crystal; symmetry; system; theory; remark; result
O/Mo(110) (2×1), θ = 0.5 ML, threefold-hollow adsorption; -; one impact of a neutral 25 eV Ar atom, impinging along the normal 0.1 Å from the top atom (O), path 0.10 Å from O raised 1.1 Å above the top and 1.65 Å from Mo at the top, 0 K substrate, snapshot at maximum force on the projectile; r2SCAN+rVV10 on r2SCAN geometries; "not checked against measurements; one trajectory, not a mean"; E_pot − E_pot(slab at rest, projectile at ∞) 11.29 eV
zircon-type hafnium silicate; -; complex of Al incorporated on the Si sublattice and Al incorporated on the Si sublattice, charge -1, spin 1/2, about Cs symmetry, nucleus: O with 1 Al at 1.73 Å and 2 Hf at 2.04 to 2.18 Å, 2.75 Å from the atom with the most spin, mean of 2 alike; DD-PBE0 on HSE06 geometries; this charge is never the stable one; "¹⁷O isotropic hyperfine coupling constant -4.91 MHz; A_dip(¹⁷O) (A∥ = A_iso + 2A_dip) -6.41 MHz; ¹⁷O C_Q -0.92 MHz; spin-up minus spin-down electron count in the atom's Voronoi cell 0.035 electrons"
EtOH adsorbed on bare diamond(100), with symmetric dimers (2×1); -; coverage 0.99 per nm², reacted: split into C2H5O (on C) and H (on C), 1 O-H bond opened; ωB97M-V//r2SCAN+rVV10; "the same calculation in r2SCAN+rVV10 missed its lab check; other products may be lower"; reactive adsorption energy relative to the gas-phase molecule (negative = exothermic) -3.64 eV
single layer Ge₂STe of SnS type (upper: Ge and S, lower: Ge and Te); -; in a form that is relaxed from a start with the two planes slid opposite ways, and the metals close together between the chalcogens, on the polar form's lattice; PBEsol; "not checked against measurements; the gap closes away from the polar form, so it's sensitive to the k-mesh"; E − E_polar -47.53 meV per 4-atom cell
H_i near the a-Al₂O₃/bixbyite In₂O₃(001) interface; -; host a-Al₂O₃, depth from interface 2: 0.6 Å, bonded neighbors: 1 O at q = +1, 2 Al at q = -1; HSE06; "one site in one model; a metastable level; its depth differs with its charge; this method missed its lab check"; "position of the 0/-1 defect level above the bixbyite In₂O₃ valence band maximum 2.22 eV; transition level below conduction band of bixbyite In2O3 (0/-1) 0.39 eV; 0/-1 trap level above the valence band edge of amorphous Al₂O₃ 1.77 eV; E_CBM(a-Al₂O₃) − ε(0/-1) 3.67 eV"
the gas-phase dissociative ionization e⁻ + HfF3(NMe2) → HfF3 + NMe2⁺ (rearranged) + 2 e⁻; -; -; r2SCAN-D4//ωB97X-D3(BJ); not checked against measurements; thermochemical threshold E_th(0 K) 9.90 eV
amorphous Ga-Zn mixed oxide with a molar Ga-to-Zn ratio of 1:5; -; O atom (neighbours Ga at 1.87 Å (which has 4 O), Ga at 1.90 Å (4 O), Ga at 1.92 Å (4 O)), quenched sample no. 7, free of defects, convolved with a 1 eV broadening function, energies calibrated on the observed peak of ZnO; r2SCAN with half a core hole; "not checked against measurements; a learned potential made the glass"; "oxygen K-edge photoabsorption cross section at peak 1 of 3 1.18 Mb; O K-edge XAS intensity at the top of peak 2 of 3 (as a cross section) 0.88 Mb; O K-edge absorption cross section at the 3rd of 3 peaks 0.55 Mb"
the gas-phase addition MoO2Cl2 + H2S → MoO(OH)(SH)Cl2; -; -; r2SCAN-D4//ωB97X-D3(BJ); not checked against measurements; enthalpy of reaction at 298 K 11.4 kJ/mol
hexagonal aluminum nitride; P6₃mc; C_i at the ⟨c⟩ screw threading dislocation core, b = [0001], line direction [0001], lowest-energy core found, one defect every 10.0 Å along the line; r2SCAN; "this method missed its lab check in Si; the core shifts or is rebuilt, so it depends on the defects' spacing"; "defect–dislocation binding energy for q = 0, positive for attraction 5.88 eV; defect–dislocation binding energy for q = +2, positive for attraction 6.04 eV; defect–dislocation binding energy for q = +1, positive for attraction 5.86 eV; defect–dislocation binding energy for q = -1, positive for attraction 6.00 eV; defect–dislocation binding energy for q = -2, positive for attraction 6.71 eV"
monoclinic gallium oxide; -; Li incorporated on the Ga sublattice, charge +1, spin 3/2, on the Ga site with 4 O at a mean 1.84 Å, about Cs symmetry, nucleus: Ga with 4 O at 1.83 to 1.86 Å, 5.33 Å from the atom with the most spin; HSE06; the ground state is unsure; "⁶⁹Ga nuclear quadrupole coupling eQV_zz/h -16.8 MHz; asymmetry parameter of the electric-field-gradient (EFG) tensor 0.87; spin-up minus spin-down electron count in the atom's Voronoi cell -0.004 electrons; integrated s spin density inside the atomic PAW sphere -0.002 electrons; p-orbital spin population in the atom's PAW sphere -0.004 electrons; integrated d spin density inside the atomic PAW sphere 0.001 electrons"
aqueous-phase [Au(C₅H₇O₂)(OH)]−; -; "linear, singlet, ligand bound by 1 C; ligand, in any protonation state: acetylacetonate"; ωB97M-V/SMD//B3LYP-D4 with no outer waters; -; "orbital energy of the HOMO -8.982 eV; E(LUMO) (may correspond to a diffuse state) 0.885 eV; implicit solvation energy -241.4 kJ/mol; dipole moment about the center of mass 4.28 D"
monoclinic HfO2; P21/c; S on O's site next to Sn on Hf's site, charge -2, on the O site with 3 Hf at 2.04 to 2.14 Å; r2SCAN; "such values missed their lab check, which had only other elements; the frozen core may make Hf's shifts 10 to 20% too large"; "initial-state ΔBE(Hf 4f) vs. defect-free crystal (single atom at r = 2.7 Å from defect center) -0.48 eV; initial-state ΔBE(Hf 4f) vs. defect-free crystal (single atom at r = 2.8 Å from defect center) -0.51 eV; initial-state ΔBE(Hf 4f) vs. defect-free crystal (single atom at r = 4.1 Å from defect center) -0.32 eV"
bare TiN(100); -; one impact of a neutral 5 eV H atom, incident along the normal, aimed at a point 0.1 Å from the highest Ti atom, on a line that passes 0.10 Å from Ti 0.2 Å below the top and 0.10 Å from N 2.2 Å below the top, slab at 0 K, at the moment of the greatest force on the projectile; PBEsol on r2SCAN geometries; "not checked against measurements; one trajectory, not a mean; leaves out the loss to the electrons, which may be larger"; E_pot − E_pot(slab at rest, projectile at ∞) 4.90 eV
Al on Ga's site with added H near the interface of amorphous Al2O3 on β-Ga2O3(-201); -; 7.0 Å into the β-Ga2O3 from interface 1; HISS; "one site in one model; its depth differs with its charge; not checked against measurements"; "binding energy (positive if bound) relative to a free H atom (Fermi level at the VBM of β-Ga2O3) 5.97 eV; binding energy (positive if bound) relative to a free H atom (Fermi level at mid-gap of β-Ga2O3) 3.29 eV; binding energy (positive if bound) relative to a free H atom (Fermi level at the CBM of β-Ga2O3) 0.62 eV"
reaction Rh(CH2CHCHCH2)(Cp)* → Rh(CH2CHCHCH2)* + (Cp)* on Rh(111) precovered with 7.6 CO per nm²; -; surface cell area 1.57 nm²; RPBE//rev-vdW-DF2; "an adsorbate's ring lies on the surface, and has nearly left its metal; the reactant is unbound in this method, so this means little; the top lies below the separated reactants or products"; intrinsic activation energy of the surface step, from the adsorbed reactant -0.04 eV
orthorhombic iridium monosilicide; Pnma; vacancy-mediated Ru diffusion, Ir sublattice, paired with V_Ir, lattice parameters b < a < c; PBEsol on r2SCAN geometries; not checked against measurements; solute–vacancy binding enthalpy at 0 K (positive when the pair is bound) 0.04 eV
amorphous In-Zn mixed oxide with a molar In-to-Zn ratio of 1:5; -; "Zn atom (neighbours O at 1.94, 1.95, 1.99 and 2.04 Å; nearest metal Zn at 2.76 Å; 2.49 Å from the defect) at interstitial H (charge +1; as a hydroxyl; nearest metals Zn at 2.2 Å, Zn at 2.4 Å, Zn at 2.5 Å, Zn at 2.6 Å and Zn at 3.0 Å)"; r2SCAN ΔSCF; "not checked against measurements; a learned potential made the glass; includes a lasting rearrangement of the glass; without the cell's charged background, about 0.2 eV higher per unit of positive charge"; Zn 2p chemical shift in binding energy, referenced to the average of all Zn sites in the defect-free film 0.28 eV
O-covered Ir(111) (0.25 ML, fcc sites, 2×2); -; "F atom (bonded to Ta; F-Ta 1.85 Å; one of 2 alike) of intact adsorbed TaF5, at a coverage of 0.98/nm²"; RPBE ΔSCF on r2SCAN+rVV10 geometries; "its lab check passed, but had no case like this; a bond of the surface opens"; F 1s core-level binding energy relative to E_F (calibrated against one experimental peak) 684.31 eV
alpha-alumina; R3̄c; Tc incorporated on the Al sublattice, total magnetization (μB): 1 for q = +3, 2 for q = +2; r2SCAN; "one charge would lose its carrier to a band; this method missed its lab check"; "triple donor level (+3/+2) above E_v -0.15 eV; triple donor level (+3/+2) below E_c 7.30 eV"
intermediate in the aqueous cleavage of the Si-Si bond of Si(OH)3-SiH3 (a cluster model of silicon) by water (helped by H3PO4); -; "3 further explicit waters, etchant at 1 mol/L, associative path; at this point: adduct"; ωB97M-V/SMD//B3LYP-D4; -; IAO charge on the leaving Si 0.20 e
one additional N atom incorporated in an amorphous W₂C matrix; -; in one cell, at the highest saddle of the easiest endless path, with nearby atoms W 1.88, W 1.96, W 2.15, W 2.16 Å away, without zero-point energy; RPBE on rescaled r2SCAN geometries; "not checked against measurements; a most stable site has a host atom moved to another place, and a lower one may have been missed; the chain of hops may not join up in DFT; for H in metallic glasses such barriers are mostly above the measured ones; a learned potential made the glass"; diffusion energy barrier 2.11 eV
gas-phase formation of Ta(PH₂)F₄ and HF from TaF₅ and PH₃ by protonolysis; -; -; transition-state theory with Eckart tunneling on ωB97M-V//ωB97X-D3(BJ); this method missed its lab check on rates; "log₁₀ reaction probability per collision (100 °C, high-pressure limit) -21.1; log₁₀ reaction probability per collision (200 °C, high-pressure limit) -17.5; log₁₀ reaction probability per collision (300 °C, high-pressure limit) -15.1; log₁₀ reaction probability per collision (400 °C, high-pressure limit) -13.4"
amorphous In-Zn mixed oxide with a molar In-to-Zn ratio of 5:1; -; O atom (bonded to 3 In at 2.09 to 2.15 Å), pristine structure from quench run 4; HSE06 on r2SCAN geometries; "such values missed their lab check; a learned potential made the glass"; ¹⁷O C_Q 5.66 MHz
amorphous In-Ga-Zn oxide (In:Ga:Zn = 2:1:1); -; "In atom (bonded to 6 O; 3.60 Å from the defect) at an O vacancy (charge +2; the missing O was bonded to 1 In and 2 Ga; nearest metals Ga at 1.7 Å, Ga at 2.2 Å, In at 2.3 Å, Zn at 3.1 Å and In at 3.3 Å)"; r2SCAN; "such values missed their lab check, which had only other elements; a learned potential made the glass; includes a lasting rearrangement of the glass"; "¹¹⁵In NMR quadrupolar coupling parameter C_Q -170 MHz; EFG tensor asymmetry 0.82"
a-Al₂O₃ on a-In₃GaZn₂O₈; -; "In atom (bonded to 4 O at 2.08 to 2.16 Å and 1 N at 2.19 Å; bonded to the added N; 6.4 Å into the amorphous In3GaZn2O8 from the interface) at an O vacancy with added N (charge +1; 7.0 Å into the amorphous In3GaZn2O8 from the interface) in a stack"; PBEsol ΔSCF on HSE06 geometries; "atoms' shifts narrowly missed their lab check; one small model of the interface; includes a wider rearrangement of the stack"; "defect-induced shift in the In 3d binding energy of the same atom 0.37 eV; initial-state contribution to the In 3d core-level shift relative to the same atom without the defect 0.46 eV; final-state contribution to the In 3d core-level shift relative to the same atom without the defect -0.09 eV"
reaction MoP* → Mo* + P* on Mo/N-terminated β-Mo2N(001); -; -; rev-vdW-DF2; this method missed its lab check; intrinsic activation energy of the surface step, from the adsorbed reactant 0.56 eV
first transition state in the aqueous cleavage of the Ge-O bond of Ge(OH)3-OSiH3 (a cluster model of SiGe's oxide) by F⁻; -; "1 further explicit water, etchant at 1 mol/L, associative path; at this point: Ge-F forms"; B3LYP-D4/C-PCM; -; "Ge-O bond distance (bond to the leaving group) 1.779 Å; magnitude of the imaginary wavenumber 97 cm^-1; r(Ge–F, forming) 2.583 Å; angle between the forming bond and the leaving-group bond 169 °"
2H-MoS2; P63/mmc; C on S's site next to Re on Mo's site, 2H polytype, at the measured lattice, charge -1, Cs symmetry; r2SCAN; -; "carbon–rhenium bond distance in the defect center 1.975 Å; net μ_spin 0 μ_B"
cubic gallium arsenide; F4̄3m; interstitial Li at the core of the 90° Shockley partial dislocation with As core atoms, Burgers vector 1/6⟨112⟩, line along ⟨110⟩, glide plane (111), core structure: glide set, with the double-period reconstruction, one defect per 16.0 Å of line; HSE06 on r2SCAN geometries; "the same calculation in r2SCAN missed its lab check in Si; the core shifts or is rebuilt, so it depends on the defects' spacing; includes the potential of a charged line, which depends on the cell"; "binding energy to the dislocation (positive = attractive) at a Fermi level 0.25 eV above the VBM -0.09 eV; binding energy to the dislocation (positive = attractive) at a Fermi level 1.11 eV above the VBM 1.99 eV"
the second transition state in the aqueous cleavage of the Si-H bond of Si(SiH3)(OH)2-H (a cluster model of silicon) by OH⁻ with N(CH3)4⁺; -; "3 further explicit waters, etchant at 1 mol/L, its parts already together, associative path; at this point: Si-H breaks and H transfer"; ωB97M-V/SMD//B3LYP-D4; -; "Si-H Wiberg bond order (bond to the leaving group) 0.18; partial charge on the central Si from IAO population analysis 1.46 e; IAO charge on the leaving H -0.54 e"
lone zirconium atom on a free-standing one-layer 1H-WS₂ membrane with a small pore of two neighbouring missing S columns; -; -; r2SCAN+rVV10; this method missed its lab check; "energy of the transition state for crossing the sheet, with the free atom as zero -3.04 eV; ΔE_TS for passing through the sheet (ref. bulk Zr) 2.92 eV; E_TS for penetration vs. adatom on the pristine sheet -0.81 eV"
amorphous In-Ga mixed oxide with a molar In-to-Ga ratio of 2:1; -; "In atom (bonded to 4 O and 1 H; to 6 O without the defect; 2.01 Å from the defect) at an O vacancy with one H 4.4 Å away (charge +1; as H on metal; the missing O was bonded to 1 In and 2 Ga; the metals nearest to the vacant site are Ga at 2.1 Å, Ga at 2.5 Å, In at 2.7 Å, In at 3.1 Å and Ga at 3.2 Å)"; r2SCAN; "such values missed their lab check, which had only other elements; a learned potential made the glass; the sign means little, as η is near 1"; "¹¹⁵In NMR quadrupolar coupling parameter C_Q 268 MHz; EFG tensor asymmetry 0.90"